DFT results

Formula  Space group  Case  Theory  Computed band gap [eV]
tetragonal AuMn$_{2}$Zr$_{3}$ (110)  P4/mmm  8.9 Å film  HSE06  0.0